AuInSn3 (space group Cc) | DFT (LDA) | density of states within about 0.2 eV of the Fermi energy: 0.432 states/eV per atom
potassium hexafluorovanadate(V) (space group #132) | PBE+U | a: 5.196 Å | c-axis length: 9.932 Å
ordered InSe₀.₅S₀.₅ (space group #160), ε_[0001] = -0.75%, uniaxial | HSE06@PBE | theoretical minimum direct energy gap: 1.047 eV
CuCr₄VS₈ (space group #216) | BLYP (remark: not the ground state) | maximum local spin moment: 2.952 μB